Compound  Symmetry  System  expt.  Theory  Remark  Result
MnTa3B4  Pmm2, #25  -  -  MACE-MPA-0 (machine-learned potential)  -  wavenumber of the lowest-lying optical phonon at the Brillouin zone centre (negative if imaginary) 117.4 cm-1
SrMnSb2  P4/nmm  -  -  PBEsol  -  magnetic moment 0.0 μB per atom
ZnBi2O6  Pnnm, #58  -  ZnBi2O6 (P42/mnm): band gap = 1.8 eV (approximate, n-type conductor)  SCAN  -  calculated Eg (direct) 0.601 eV
strontium orthogermanate  Ama2, #40  -  -  LDA  -  harmonic mean of the directional hole effective masses 1.017 m_e
NbMoRuIr5  Pmm2  -  -  r2SCAN  -  calculated density 17.77 g/cm3; nearest-neighbor distance averaged over all atoms 2.712 Å; a-axis lattice constant 3.870 Å; unit-cell edge length b 3.896 Å; c-axis length 7.753 Å; average Nb-site bond length (12 nearest neighbors) 2.761 Å
Ta2PdSi2  P4/mbm, #127  -  -  r2SCAN  -  E_f -0.5 eV atom⁻¹
MgScPdNi  F-43m, #216  -  -  LDA  -  cell volume per atom 15 Å3/atom
LuYTl6  P4/mmm  +3% shear strain between [100] and [001]  -  r2SCAN  -  nearest-neighbor distance averaged over all atoms 3.273 Å; d_min(Lu–first shell) 3.262 Å; distance from Lu to its farthest first-shell neighbor 3.365 Å
Ga3B5N6Sb2  Pm  -  -  PBEsol  -  β (conventional cell) 90.56 °
Pb2HfTiO6  I4/mmm, #139  -  -  PBEsol  -  cell volume per atom 13 Å3/atom
Cd2Pt6Si  C2/m, #12  -  -  PBEsol  without LO-TO splitting  maximum zone-center phonon frequency (no LO-TO splitting) 473 cm-1
AgCu  R-3m, #166  +1.5% uniaxial deformation along [0001], cell otherwise fixed  -  MACE-MPA-0 (machine-learned potential)  -  strain energy Es 1.718 meV/atom; applied uniaxial stress (σ > 0 for tension) 2.348 GPa
Ru2NiSi2  P3m1, #156  -  -  PBEsol+DMFT  -  largest persistent d-electron local moment in the paramagnet 0.419 Bohr magnetons; maximum equal-time d-shell moment 1.563 Bohr magnetons; quasiparticle mass enhancement factor m*/mb 1.398
LaNiO2  P4/mmm, #123  +2.4% uniaxial deformation along [001], cell otherwise fixed  -  HSE06  -  calculated Eg 0.0 eV
TiTaIrRu5  Pmm2  on the lattice of TiTaIrCo5  -  SCAN  -  N(E) within ~0.2 eV of EF 0.875 states/eV per atom
α-quartz germanium(IV) oxide  -  under uniaxial strain of -2% in the [0001] direction  -  AM05  -  strain energy Es 1.616 meV/atom; applied uniaxial stress (σ > 0 for tension) -1.946 GPa